DFT results

- TiSi (space group Pnma, No. 62), interstitial B diffusion, highest saddle point on the [010] migration path, B adjacent to 2 Ti and 2 Si: DFT (r2SCAN) ħω of B (softer of two modes perpendicular to the path, fixed host) 84 meV, higher B vibrational frequency ħω normal to the jump path in a rigid host lattice 112 meV
- La2Ir7 (space group R-3m, No. 166), after r2SCAN structural relaxation: PBEsol + Boltzmann transport with a constant mean free path (remark: not checked against measurements) [ρ(B) − ρ(0)]/ρ(0) (orbital, B ⊥ J, mean of three axes, Bλ = 100 T nm) 5.3 %, [ρ(B) − ρ(0)]/ρ(0) (orbital, B ⊥ J, mean of three axes, Bλ = 1000 T nm) 99 %, orbital Δρ/ρ (B ∥ I, three-axis average, Bℓ = 100 T nm) 2.7 %, orbital Δρ/ρ (B ∥ I, three-axis average, Bℓ = 1000 T nm) 34 %
- gaseous TiCl3(NMe3), name: trichloro(trimethylamine)titanium: ωB97M-V//ωB97X-D3(BJ) (remark: not checked against measurements) IE_ad 7.25 eV
- trimethylaluminum (TMA) adsorbed on clean GaP(110), molecularly adsorbed at 0.80 per nm²: RPBE-D3//r²SCAN+rVV10 (remark: the same calculation in r2SCAN+rVV10 missed its lab check; counts from the monomer, though the vapour can be largely dimers) Ead (negative values indicate attraction to the surface) -1.14 eV
- OH-terminated m-HfO2(-111) (terminal OH: 2.3 nm⁻², bridging OH: 2.3 nm⁻²), surface Hf atom (bonded to 6 O, and to Cl of the adsorbate; 1.6 Å below the adsorbate-free surface's top heavy atom; one of 3 alike) beside reacted SiCl4 (split into Cl3Si (on Hf and O) and Cl (on Hf)), adsorption density 0.76 nm⁻²: r²SCAN on r²SCAN+rVV10 geometries (remark: other products may be lower) ground-state Bader charge of Hf 2.63 e, Bader atomic charge q(Hf) in the core-hole final state, hole charge counted 2.77 e, spread of the Hf 4f7/2 initial-state shifts across like atoms (highest minus lowest) 0.23 eV
- atomic Cl adsorbed on Si0.5Ge0.5(100)-(2×1), with one Cl on each dimer atom, 0.82/nm² coverage: r²SCAN+rVV10 (remark: not checked against measurements; distant slab atoms move, so it may depend on the cell's size; one random arrangement of the alloy; a bond of the surface opens) Ead (negative values indicate attraction to the surface) -1.91 eV, adsorption energy using one-half the total energy of free Cl2 as the zero -0.60 eV
- amorphous SiO2 with 4.1 OH per nm², reaction O-[C8H11O2Si]* + MoO2Cl2 → O-MoOCl2(O[C8H11O2Si])* at a full inhibitor layer of trimethoxy(phenyl)silane (bound by SiPh(OMe)3 + H* → SiC8H11O2* + CH4O; 2.1 per nm²), 1.45 nm² cell: HSE06-D3(BJ)//r²SCAN+rVV10 (remark: not checked against measurements; one patch of a glass that a learned potential made; the slab has a lower form) transition-state energy relative to the separated reactants 0.73 eV, barrier height measured from the adsorbed state 1.41 eV, reaction energy from the separated reactants to the adsorbed products -0.71 eV
- rutile GeO2, As-for-Ge substitution: DFT (r2SCAN) QTAIM charge of the As atom with the defect in the +1 charge state 2.94 e
- Ta2Si (space group I4/mcm), 0.2 at.% excess Si: PBEsol + transition-state theory with r²SCAN vibrations (remark: the same calculation in r2SCAN missed its lab check on diffusion in compounds; a lower path may exist) local Arrhenius slope −kB ∂ln D/∂(1/T) at 300 °C for net-transport, non-tracer D of Ta within the basal plane 4.95 eV, common logarithm of the basal-plane net-transport diffusivity (not the tracer value) of tantalum in cm²/s at 100 °C -69.4, common logarithm of the basal-plane net-transport diffusivity (not the tracer value) of tantalum in cm²/s at 300 °C -46.0, common logarithm of the basal-plane net-transport diffusivity (not the tracer value) of tantalum in cm²/s at 400 °C -39.6
- ScCpCl adsorbed on Sc/Si-terminated ScSi(010) (axes c < a < b): rev-vdW-DF2 (remark: this method missed its lab check; the program warned about an electronic state) formation energy taking Sc(s), CH4(g), HCl(g) and H2(g) as the reference states 1.20 eV
- a-InZnO (In:Zn = 1:5), O atom (bonded to 1 In and 3 Zn; 2.84 Å from the defect) at an O vacancy (charge 0; the missing O was bonded to 4 Zn; nearest metals Zn at 1.7 Å, Zn at 1.9 Å, Zn at 2.1 Å, Zn at 2.8 Å and Zn at 2.9 Å): DFT (r2SCAN) (remark: not checked against measurements; a learned potential made the glass; it may ionize in a larger cell; with the core hole its sign may differ) O 1s XPS binding energy shift (initial-state approximation) referenced to the mean of all O sites in the defect-free film -0.16 eV, defect-induced initial-state shift in the O 1s binding energy of the same atom 0.03 eV
- cleavage of hydrogen from surface-bound CH3C(CH2)CH2, with CH3C(CH)CH2 and H both staying adsorbed, on RuAl(100) terminated by aluminum: r²SCAN+rVV10//rev-vdW-DF2 (remark: the same calculation in rev-vdW-DF2 missed its lab check) energy barrier for the surface reaction from the adsorbed initial state 1.56 eV
- the gas-phase dissociative electron attachment e⁻ + WCl2Br3 → WCl2Br2 + Br⁻: B2GP-PLYP-D3(BJ)//ωB97X-D3(BJ) (remark: not checked against measurements) thermodynamic threshold (T = 0 K) -0.94 eV
- NiAl (space group Pm-3m, No. 221), vacancy-mediated migration of In, Al-site species + V_Al pair, chemical-potential range cut off by elemental precipitation or spontaneous vacancies, stability against other compounds not imposed: DFT (r2SCAN) (remark: this method missed its lab check; an upper bound; diffusion in real samples may be far faster) activation energy of diffusion with equilibrium vacancies, Ni-rich 2.83 eV, activation energy of diffusion with equilibrium vacancies, Al-rich 3.88 eV
- a-SrTiO3, reaction Sr-O + H2O → Sr-OH + H-O of one molecule with one Sr-O bond, on average for 3 bonds taken as representative: rev-vdW-DF2 on r²SCAN+rVV10 geometries (remark: the same calculation in r2SCAN+rVV10 missed its lab check on reaction energies; a learned potential made the glass; the search is unsure in glasses with a metal; at some sites the attacked bond doesn't fully break) ΔEr with respect to the isolated gas molecule and the empty glass host (exothermic if < 0) 0.07 eV
- a-InZnO (In:Zn = 1:2), Zn atom (neighbours O at 2.00, 2.05, 2.10, 2.19 and 2.24 Å; nearest metal Zn at 2.93 Å), defect-free, melt-quenched sample 2: HSE06 ΔSCF on r²SCAN geometries (remark: not checked against measurements; a learned potential made the glass) ΔBE(Zn 2p) relative to the Zn mean in the defect-free film -0.15 eV